First-principles data

| Compound | Space group | Case | Method | Remark | ²⁹Si Fermi contact term [MHz] | Silicon-29 dipolar hyperfine coupling constant (A∥ − A_iso)/2 [MHz] |
|---|---|---|---|---|---|---|
| diamond cubic Si | - | defect pair of substitutional selenium and substitutional gallium, charge 0, spin 1/2, about C3v symmetry, nucleus: Si with 4 Si at 2.36 Å, 5.83 Å from the atom with the most spin, mean of 6 alike | PBEsol on HSE06 geometries | probably depends on the cell's size; the isotropic part lacks core polarization | -19.7 | -0.41 |
| 4H-SiC | - | defect pair of oxygen at an interstitial site and magnesium substituting for silicon, 4H polytype, charge +1, spin 1/2, on the quasi-cubic site of Si, about C1 symmetry, nucleus: Si with 4 C at 1.86 to 1.88 Å, 1.86 Å from the atom with the most spin, the lower in isotropic coupling's size of 2 such | r2SCAN on HSE06 geometries | the isotropic part lacks core polarization | 26.0 | 0.70 |
| sinoite (Si₂N₂O) | - | nickel substituting for silicon, charge +1, spin 5/2, about C1 symmetry, nucleus: Si with 1 O at 1.61 Å and 3 N at 1.71 to 1.76 Å, 3.12 Å from the atom with the most spin | r2SCAN on HSE06 geometries | the isotropic part lacks core polarization | 4.02 | -0.35 |
| beta-Si₃N₄ | - | silver substituting for silicon, charge 0, spin 3/2, about Cs symmetry, nucleus: Si with 4 N at 1.72 to 1.73 Å, 1.73 Å from the atom with the most spin, the lower in axial coupling's size of 2 such | r2SCAN on HSE06 geometries | the isotropic part lacks core polarization | 7.53 | -0.35 |
| HfSiO₄ | I4₁/amd, no. 141 | defect pair of nitrogen substituting for oxygen and boron substituting for silicon, charge +3, spin 1/2, about C1 symmetry, nucleus: Si with 4 O at 1.62 to 1.64 Å, 3.06 Å from the atom with the most spin | DD-PBE0 on HSE06 geometries | the isotropic part lacks core polarization | 0.07 | -0.47 |